Task: estimate the r2SCAN result for rhombohedral CdHgZn5Se7 (space group R3m) (remark: without LO-TO splitting).
Answer: highest-frequency Γ mode without LO–TO splitting 240 cm-1

Q: What does HSE06 give for tetragonal LaCuZnAl2 (space group I-4m2) (remark: without LO-TO splitting)?
A: The highest-frequency Γ mode without LO–TO splitting is 338 cm-1.

Task: estimate the BEEF-vdW result for monoclinic LaIn2BiTe4 (space group P2/m) (biaxially strained by +1.2% in the (001) plane) (remark: doubtful: the pseudopotential, basis or grid may have caused an error; without LO-TO splitting).
Answer: highest-frequency Γ mode without LO–TO splitting 131 cm-1

Q: What does MACE-MPA-0 (machine-learned potential) give for NiCuAl2 (space group P-6m2) (remark: without LO-TO splitting)?
A: The highest-frequency Γ mode without LO–TO splitting is 314 cm-1.

Task: estimate the PET-OMat-S (machine-learned potential) result for Heusler FeCo2In (space group Fm-3m) (remark: without LO-TO splitting).
Answer: highest-frequency Γ mode without LO–TO splitting 231 cm-1

Q: What does r2SCAN give for cubic PdGa (space group Pm-3m) (remark: without LO-TO splitting)?
A: The highest-frequency Γ mode without LO–TO splitting is 149 cm-1.

Task: estimate the r2SCAN+D3(BJ) result for tetragonal Ba3Lu2S6 (space group I4/mmm) (remark: without LO-TO splitting).
Answer: highest-frequency Γ mode without LO–TO splitting 365 cm-1

Task: estimate the PBEsol result for orthorhombic HfNbCSi (space group Pmn21) (remark: without LO-TO splitting).
Answer: highest-frequency Γ mode without LO–TO splitting 665 cm-1